Calculated properties

Crystal  Space group  Case  Theory  Remark  Result
Ga2SSeTe  Pm, No. 6  -  PET-OMat-S+D3(BJ) (machine-learned potential)  without LO-TO splitting  highest phonon wavenumber at q = 0 (without LO–TO splitting) 369 cm⁻¹
Ca2Fe2N3  C2/m, No. 12  -  BLYP  doubtful: it includes the strain energy of another functional's geometry  enthalpy of formation -0.75 eV atom⁻¹
Co5Cu  P2/m, No. 10  -3% biaxial strain in the (010) plane  PET-OMat-S (machine-learned potential)  -  E_strained − E_unstrained 22.34 meV per atom; mean in-plane stress σ∥ (positive = tensile) -11.11 GPa
ordered W0.5Mo0.5O3  R3m, No. 160  -1.5% biaxial strain in the (0001) plane, other dimensions held  DFT-PBEsol  doubtful  mh* (harmonic average over directions) 1.666 mₑ
Y2SeH4  R-3m, No. 166  -  DFT-PBEsol  -  enthalpy of formation -1.05 eV atom⁻¹
CsICl6  R-3, No. 148  -  DFT-r2SCAN  -  computed Eg (direct) 2.745 eV
ZrTiSi  I4/mmm  -  TM  -  average DOS within approximately ±0.2 eV of the Fermi level 0.920 states/eV per atom
Ni2Co4Al3  P-3m1, No. 164  -  EAM (force field)  -  bulk modulus B0 148 GPa
Pb3Cd2S5  I4/mmm, No. 139  +1.5% biaxial strain in the (100) plane, other dimensions held  DFT-r2SCAN  -  me* 0.28 mₑ
Y3PdNiCuAl3  P-6, No. 174  -  DFT-PBEsol  -  V/N 18.5 Å3/atom
ordered SnS0.8Se1.2  C2/m, No. 12  -  r²SCAN+D3(BJ)  -  me* 0.37 mₑ
Na2LiMnH6  P-3m1, No. 164  -  DFT-PBEsol  -  D_calc 1.704 g/cm^3; mean nearest-neighbor separation 1.833 Å; cell parameter a 5.111 Å; cell parameter along the c axis 4.909 Å; mean distance d_avg of the 6 nearest atoms from the Mn site 1.645 Å
Hf3Ru4Ge4  Immm, No. 71  on the lattice of Hf3Ni4Ge4  DFT-r2SCAN  -  average DOS within approximately ±0.4 eV of the Fermi level 0.518 states/eV per atom
Sn3Ge2Si  P3m1, No. 156  -  DFT-r2SCAN  -  average DOS within approximately ±0.4 eV of the Fermi level 0.119 states/eV per atom
Mn2AlAu  P4/mmm  -  PBEsol+DMFT  -  largest long-lived d-shell local moment in the paramagnetic state 3.115 μ_B; largest unscreened (instantaneous) d-shell local moment 3.360 μ_B
LiSr2CuO4  P4/mmm, No. 123  -  SevenNet-l3i5 (machine-learned potential)  -  V/N 13.5 Å3/atom
Y2Co4Si3P  P4mm, No. 99  -  DFT-HSE06  -  average DOS within approximately ±0.2 eV of the Fermi level 0.233 states/eV per atom; spin polarization ratio near the Fermi energy 19.23 %; largest local magnetic moment (spin contribution) 0.852 μ_B
CsCl-type NiMn  -  -  DFT (LDA)  -  total magnetic moment per atom 2.08 μ_B/atom
Hf2Sn  I4/mmm, No. 139  -  WC  -  average band velocity magnitude at EF 3.369 10⁵ m/s
Mg2Ge2SbPAs2  P1  -  DFT-r2SCAN  -  me* 0.14 mₑ
TiMnCo4Si2  P4/nmm, No. 129  -  DFT-PBEsol  -  total magnetic moment per atom 0.87 μ_B/atom
Au7Cu2  P-31m, No. 162  -  EAM (force field)  -  min. optical phonon freq. at Γ (imag. as negative) 45.62 cm⁻¹
Ba2AuO2Br  R-3m, No. 166  -  DFT-r2SCAN  -  cell parameter a 4.339 Å; cell parameter along the c axis 29.91 Å; D_calc 5.963 g/cm^3; mean nearest-neighbor separation 2.438 Å
Ge3P4  P-43m  -  DFT-r2SCAN  -  V/N 20.3 Å3/atom